MoCo8 in I4/mmm / r²SCAN (remark: doubtful) / elastic stiffness coefficient c44 144.9 GPa / ν (Hill average) 0.292 / polycrystalline longitudinal sound velocity 5.913 km s⁻¹ / isotropic aggregate V_S 3.203 km s⁻¹ / Debye temperature Θ_D from the average sound velocity 473.7 K
Sr3Rh2Cu in R-3c / HSE / density of states within about 0.4 eV of the Fermi energy 0.385 states/eV per atom
211 MAX phase Ta2AlC, point defect Ni_{Al}, 1 in 8 / MS1 / density of states within about 0.4 eV of the Fermi energy 0.374 states/eV per atom
AgFe2GaTe4 in I-42m / r²SCAN / unit-cell parameter a 6.173 Å / cell parameter along the c axis 12.29 Å